First-principles data

We ran EAM (force field) on AgPb3 (Fm-3m, #225) (remark: doubtful: the cell and its end members may not have kept one structure) and found that its energy of mixing from Pb and Ag in the Im-3m structure is 51.59 meV/atom. When Ag3Pb (Fm-3m) is calculated with EAM (force field) (remark: doubtful: the cell and its end members may not have kept one structure), the energy of mixing from Pb and Ag in the Im-3m structure is 30.72 meV/atom.